{"compound": "(2×1) dimer reconstruction of silicon (100) bearing one chemisorbed hydrogen atom on each dimer atom", "system": "reaction Si-H* + PCl3 → Si-PCl2* + HCl (ligand exchange on a hydrogen-ended surface), simulation box cross-sectional area: 1.18 nm2", "method": "r2SCAN+rVV10", "remark": "so low a frequency is only rough", "TS imaginary frequency (lower bound) [cm^-1]": 191}